First-principles data

We ran r²SCAN+D3(BJ) on an atomically thin sheet of ordered Hf₀.₄Zr₀.₂Ti₀.₄S₂ in C2/m (1-layer) and found that its ΔHf is -1.66 eV/atom.